First-principles data

Zn4HgCdS6 (space group P3m1) / HSE06 / average volume per atom 22 Å3/atom
BiSc4Se3 (space group Pmmm) / MACE-MPA-0 (machine-learned potential) / average volume per atom 22 Å3/atom
CoNiCu (space group P3m1), at 8 GPa / PET-OMat-S (machine-learned potential) / average volume per atom 11 Å3/atom
Na2SiS3 (space group C2/m) / PBEsol / average volume per atom 22 Å3/atom
GaCo4Mn3 (space group P4/mmm) / PBEsol / average volume per atom 11 Å3/atom
SnSi5Ge6 (space group C222) / LDA / average volume per atom 22 Å3/atom
TaSi3C4 (space group Amm2), at 3 GPa / SevenNet-0 (machine-learned potential) / average volume per atom 11 Å3/atom
Al2Ga3In2P7 (space group R3m) / PET-OMat-S (machine-learned potential) / average volume per atom 22 Å3/atom